suspended 12-cation-layer-thick TiO2 membrane cut parallel to the (110) plane of anatase (I41/amd), surface loading of 1 HF for every 25 Å² of each face; r2SCAN+rVV10 (remark: not checked against measurements; these methods wrongly put other TiO2 phases below rutile); E − E(bulk P42/mnm rutile + free HF) at 0 K 50.9 meV per cation; energy of the bulk counterpart above bulk rutile (P42/mnm) -4.3 meV per cation